An In atom (bonded to 5 O at 2.10 to 2.20 Å) in amorphous In2O3 (defect-free, quenched sample 7) was studied in DFT-r2SCAN (remark: such values missed their lab check, which had only other elements; a learned potential made the glass), where its ¹¹⁵In nuclear quadrupole coupling constant (C_Q) equals 154 MHz and its quadrupolar asymmetry equals 0.31.
An In atom (bonded to 5 O; to 6 O without the defect; 2.15 Å from the defect) at an O vacancy (charge 0; the missing O was bonded to 3 In and 1 Zn; nearest metals In at 2.0 Å, In at 2.2 Å, In at 2.5 Å, Zn at 3.3 Å and In at 3.5 Å) in a-InZnO (In:Zn = 5:1) was studied in LAK on r2SCAN geometries (remark: such values missed their lab check, which had only other elements; a learned potential made the glass; it may ionize in a larger cell), where its ¹¹⁵In nuclear quadrupole coupling constant (C_Q) equals -214 MHz.
Within DFT-r2SCAN, an In atom (bonded to 5 O; to 6 O without the defect; 2.19 Å from the defect) at an O vacancy (charge +2; the missing O was bonded to 3 In and 1 Zn; nearest metals In at 2.2 Å, Zn at 2.2 Å, In at 2.5 Å, In at 2.5 Å and Zn at 3.2 Å) in a-InZnO (In:Zn = 1:2) (remark: such values missed their lab check, which had only other elements; a learned potential made the glass; includes a lasting rearrangement of the glass; the sign means little, as η is near 1) is found to have a ¹¹⁵In nuclear quadrupole coupling constant (C_Q) of -254 MHz and a quadrupolar asymmetry of 0.92.
Within LAK on r2SCAN geometries, an In atom (bonded to 6 O; 3.64 Å from the defect) at interstitial H (charge -1; as H on metal; nearest metals Zn at 1.7 Å, In at 2.0 Å, Zn at 2.5 Å, In at 3.1 Å and In at 3.3 Å) in a-InZnO (In:Zn = 2:1) (remark: such values missed their lab check, which had only other elements; a learned potential made the glass; usually not the lowest form at this charge; includes a lasting rearrangement of the glass) is found to have a ¹¹⁵In nuclear quadrupole coupling constant (C_Q) of -258 MHz.